Calculated properties

We ran r²SCAN on MgTa2O6 (Cmmm) and found that its formation energy is -3.12 eV atom⁻¹.

We ran PBEsol on In5AlAs4Sb2 (P3m1) (remark: without LO-TO splitting) and found that its top zone-centre optical mode is 337 cm-1.

When PdSn4 (Ccce) (+3% [100] uniaxial strain, lateral dimensions fixed) is calculated with MS1 (remark: doubtful), the average DOS within approximately ±0.2 eV of the Fermi level is 0.397 states/eV per atom.

When Cd2GaBiO6 (R3) (at the lattice parameters of Mg2GaBiO6) is calculated with PBEsol, the theoretical minimum direct band gap is 0.470 eV.